Simulation summary

crystal; space group; system; method; remark; result
conversion of [Zr(OH)4(H2O)2] to [Zr(C8H4O4)(OH)2(H2O)3] in water with uptake of C8H6O4 and release of H2O; -; ligand, in any protonation state: phthalate; r²SCAN-D4/SMD//B3LYP-D4 with no outer waters; not checked against measurements, and ωB97M-V/SMD's mean absolute error on binding constants is 9.3 log units; log10 of the equilibrium constant at 25 °C 8.1
amorphous In-Ga-Zn oxide (In:Ga:Zn = 1:2:1); -; "O atom (bonded to 3 Ga; 3.77 Å from the defect) at an O vacancy with two H 2.2 and 4.7 Å away (charge +2; as one H on metal and a hydroxyl; the missing O was bonded to 2 In, 1 Ga and 1 Zn; the metals nearest to the vacant site are Zn at 2.0 Å, Ga at 2.1 Å, In at 2.5 Å, In at 2.9 Å and Ga at 3.2 Å)"; DFT (r2SCAN); "not checked against measurements; a learned potential made the glass; without the cell's charged background, about 0.2 eV higher per unit of positive charge; with the core hole its sign may differ"; "initial-state O 1s binding-energy shift (relative to its element's mean in the defect-free film) 0.37 eV; initial-state O 1s binding-energy shift (relative to the same atom without the defect) 0.06 eV"
AlHI2* → AlI2* + H* on Al/Cu-terminated η2-CuAl(001) (axes b < c < a); -; -; rev-vdW-DF2; this method puts whole depositions too far uphill; reaction energy (each species adsorbed separately) 0.12 eV
amorphous gallium zinc oxide with an atomic Ga:Zn ratio of 1:2; -; "O atom (neighbours Ga at 1.88 Å (which has 4 O), Ga at 1.88 Å (4 O), Zn at 2.04 Å (3 O); 3.13 Å from the defect) at an O vacancy with one H 2.4 Å away (charge -1; as H on metal; the missing O was bonded to 1 Ga and 3 Zn; the metals nearest to the vacant site are Zn at 1.6 Å, Ga at 1.8 Å, Zn at 2.0 Å, Zn at 2.5 Å and Zn at 3.5 Å)"; LAK ΔSCF on r²SCAN geometries; "not checked against measurements; a learned potential made the glass; metals trap two of the electrons, and in HSE06 such forms are almost never as stable as charge +1; without the cell's charged background, about 0.2 eV higher per unit of positive charge"; core-level O 1s binding-energy shift (relative to its element's mean in the defect-free film) -0.28 eV
a single Cr adatom on bare Si(100), with buckled dimers (p(2×2)); -; -; transition-state theory on HSE06//r²SCAN+rVV10 with r²SCAN+rVV10's prefactor; "the same calculation in r2SCAN+rVV10 missed its lab check on barriers; the adatom is metastable, as it's lower once it enters or rearranges the surface; probably depends on the cell's size"; "rate per path of hopping in the easiest direction (25 °C) 200000 s⁻¹; rate per path of hopping in the easiest direction (100 °C) 5.6e+06 s⁻¹; rate per path of hopping in the easiest direction (250 °C) 2.5e+08 s⁻¹; rate per path of hopping in the easiest direction (400 °C) 2e+09 s⁻¹"
cyclo[CH(O)CHCH2CH2CHCH]* → chd* + O* on Ir(100); -; chd: 1,3-cyclohexadiene; rev-vdW-DF2; this method missed its lab check; activation barrier from the adsorbed reactant 0.91 eV
baddeleyite-type hafnium oxide; -; Ta–Zr complex (Ta_Hf–Zr_Hf), charge 0, spin 1/2, about C1 symmetry; PBEsol on HSE06 geometries; -; "net spin on all the Hf atoms 0.12 electrons; net spin on all the O atoms 0.29 electrons; net spin on all the Ta atoms 0.54 electrons; net spin on all the Zr atoms 0.05 electrons"
gaseous TiF3(NH2); -; name: amidotrifluorotitanium; binary-encounter-Bethe (BEB) theory on G0W0 levels//ωB97X-D3(BJ); not checked against measurements; "electron-impact ionization rate coefficient (Maxwellian electrons, kT = 2 eV) 6.9e-17 m³/s; electron-impact ionization rate coefficient (Maxwellian electrons, kT = 3 eV) 7.9e-16 m³/s; electron-impact ionization rate coefficient (Maxwellian electrons, kT = 5 eV) 7e-15 m³/s; electron-impact ionization rate coefficient (Maxwellian electrons, kT = 10 eV) 4.6e-14 m³/s"
WC; P-6m2; Be migration by the vacancy mechanism, on W's site, paired with a vacancy of W, rich limits set by the pure elements or spontaneous vacancies, ignoring other compounds; optB86b-vdW on r²SCAN geometries; "the same calculation in r2SCAN missed its lab check; may not be converged with the cell's size; diffusion in real samples may be far faster"; "activation energy of diffusion with equilibrium vacancies (W-rich) 8.96 eV; activation energy of diffusion with equilibrium vacancies (C-rich) 8.47 eV"
diamond(111), with one H on each top C atom; -; "band of the torsion of CH3 bonded to N (the higher in wavenumber of 2 such; 3 modes per cell) at the reacting site after the step C-H* + Hf(NMe2)4 → C-Hf(NMe2)3* + HNMe2, 0.9 nm² cell"; r²SCAN+rVV10; the product may have lower forms; share of the named motion in the band 72 %
gaseous In(OAc); -; name: (acetato)indium; G0W0@ωB97X-D3(BJ)//ωB97X-D3(BJ); not checked against measurements; binding energy of occupied level 14 (counted from the highest, with levels of like energy grouped) 32.8 eV
the reaction Si3H8* → SiH3SiHSiH3* + H* on Si-terminated tetragonal WSi2(112) precovered with 14.5 Si per nm²; -; 1.24 nm² cell; r²SCAN+rVV10//rev-vdW-DF2; "not checked against measurements; the surface itself rearranges; the layer rearranges into a lower form than its reference; an adsorbed state may be short-lived; the search may have missed a lower arrangement of the layer"; reaction energy (each species adsorbed separately) -1.41 eV
Si-doped AlAs (F-43m, 3.4×10²⁰ cm⁻³, 1.56% of Al sites substituted); -; periodic array of neutral dopants, at the undoped r2SCAN lattice, no spin-orbit coupling; DFT (r2SCAN); the same calculation in HSE06 missed its lab check; "Fermi level above the valence band edge 1.983 eV; optical effective mass of the electrons 0.395 m_e; unscreened plasma energy 1.09 eV"
gaseous YCl2(NMe2); -; name: dichloro(dimethylamido)yttrium; ωB97M-V//ωB97X-D3(BJ); not checked against measurements; "vertical ionization energy 8.53 eV; adiabatic ionization energy 7.89 eV; vertical electron affinity 0.76 eV; adiabatic electron affinity 0.93 eV; anion vertical detachment energy 1.11 eV"
Ru; P63/mmc; Cl-H pair (Cl off-centre on a vacant Ru site and interstitial H), 96-site supercell; DFT (r2SCAN); "not checked against measurements; may include binding to the vacancy beside Cl; only an order of magnitude, with no vibrational entropy"; "log10 of the equilibrium pairing constant (the pairs' concentration over the product of the lone atoms', all per host atom, in dilute solution at 100 °C) 4.9; log10 of the equilibrium pairing constant (the pairs' concentration over the product of the lone atoms', all per host atom, in dilute solution at 400 °C) 3.0"
α-cristobalite SiO2(101) with a single-silanol density of 4.9 nm⁻²; -; "band of the O-H stretch of hydrogen-bonded OH bonded to Si (the higher in wavenumber of 2 such; one mode per cell) at the reacting site after the step O-H* + Hf(OiPr)4 → O-Hf(OiPr)3* + iPrOH, 1.6 nm² cell"; DFT (PBEsol); "such values missed their lab check in r2SCAN+rVV10; another conformer than in r2SCAN+rVV10; the product may have lower forms"; harmonic wavenumber 3299 cm-1